DFT results

Within HSE06, Sn5Cd6As12 in I-43m is found to have a computed least direct gap of 0.87 eV.

Within r²SCAN+rVV10, Y2PrSr2As4Br in R-3m is found to have a volume of 28.0 Å³ per atom.

CaLaNiNbO6 in P-1 was studied in a learned potential, harmonic, on a structure that the potential relaxed and DFT didn't, where its lowest optical phonon at Γ (negative if imaginary) by a learned potential equals 93 cm⁻¹, its highest phonon at Γ without the LO shift by a learned potential equals 776 cm⁻¹, its lowest phonon among the waves that double the cell (negative if imaginary) by a learned potential equals 57 cm⁻¹, its most imaginary phonon (negative, or 0 if there is none) by a learned potential equals 0 cm⁻¹, its top of the phonon spectrum by a learned potential equals 779 cm⁻¹ and its mean phonon frequency by a learned potential equals 332 cm⁻¹.

Mn2Fe2AsSe2 in P21/m (double counting: fixed, bands: r2scan, kelvin: 600) was studied in r²SCAN+DMFT at 600 K with a fixed double counting, where its resistivity's change with a tenth of the assumed scattering rate equals 2 %, its paramagnet's power factor at 600 K by DMFT equals 1.2 μW/(cm K²) and its paramagnet's electronic thermal conductivity at 600 K by DMFT equals 2.9 W/(m K).

ZnFe2 in Cmcm was studied in r2SCAN, where its net moment equals 1.73 μB per atom.

Within HSE06, KTl3Mn2Sn2Te8 in P222 is found to have a computed band gap of 1.36 eV.

Within r²SCAN+rVV10, the (21-30) surface of GaAlSi2As2 in P63mc is found to have a surface energy of 1.18 J/m².

The (02-21) facet of Sn2Na2Br3Cl3 in R3 was studied in r²SCAN+rVV10, where its surface energy equals 0.21 J/m².

VNa3OS3 in R3m was studied in r²SCAN+rVV10, where its bulk modulus equals 30 GPa.

BiIn3Rb3Sb2 in P4/nmm was studied in r²SCAN+rVV10, where its density equals 5.10 g/cm³, its energy above competing phases equals 64 meV/atom, its cohesive energy equals 2.48 eV/atom and its states at Fermi level equals 0.28 per eV per atom.

FeNi2O4 in Fd-3m was studied in r2SCAN, where its net moment equals 0.29 μB per atom.

FeTeSe in Pmn21 was studied in r²SCAN+rVV10 with the gap of HSE06, with independent particles, where its film's extinction coefficient k at 365 nm equals 2.32 and its film's refractive index n at 365 nm equals 3.70.

Within r2SCAN, AlTc3Mo2W in P4/mmm is found to have a net moment of 0.00 μB per atom.

Within r2SCAN, Mg2Si5O12 in C222 is found to have a density of 2.41 g/cm³, an energy above competing phases of 72 meV/atom and a cohesive energy of 6.18 eV/atom.

Within r2SCAN, Mg6Se5S in C2/m is found to have a lattice thermal conductivity along a at 300 K by the Boltzmann equation in r2SCAN of 5.43 W/(m K), a lattice thermal conductivity along b at 300 K by the Boltzmann equation in r2SCAN of 4.98 W/(m K), a lattice thermal conductivity along c at 300 K by the Boltzmann equation in r2SCAN of 5.31 W/(m K), a free path beyond which half of the heat is carried at 300 K by the Boltzmann equation in r2SCAN of 48.1 nm, a mean lattice thermal conductivity with one isotope of each element at 300 K by the Boltzmann equation in r2SCAN of 5.20 W/(m K) and a share of the heat-carrying phonons' scattering that is by four-phonon collisions at 300 K by the Boltzmann equation in r2SCAN of 10.0 %.

Within HSE06, Ge4Te3S in R-3m is found to have a computed band gap of 0.42 eV.